Task: estimate the DFT-r2SCAN result for Rh substituting for Sr (RhSr) in cubic perovskite SrFeO₃ [Pm-3m, #221] (1 in 7).
Answer: substitutional energy 7.34 eV